| Crystal | Space group | Functional | Softest optical mode frequency at q = 0 (negative if unstable) [cm-1] |
|---|---|---|---|
| WAu | Cmme | DFT (r2SCAN) | -38.21 |